Simulation summary

| crystal | space group | theory | hole mobility along c, where the crystal is tetragonal, trigonal or hexagonal [cm²/(V s)] | hole mobility from full matrix elements, along the best axis [cm²/(V s)] | size of the Seebeck coefficient with 10¹⁸ holes per cm³, by that model [μV/K] | holes' density-of-states mass on HSE06's bands [mₑ] | electron mobility in the basal plane, where the crystal is tetragonal, trigonal or hexagonal [cm²/(V s)] | weighted electron mobility, the mobility times the density-of-states mass to the power 3/2 [cm²/(V s)] |
|---|---|---|---|---|---|---|---|---|
| tetragonal BeSiSb2 | I-42d | PBEsol, with HSE06's band energies | 1500 | 1600 | 330 | 0.40 | 740 | 250 |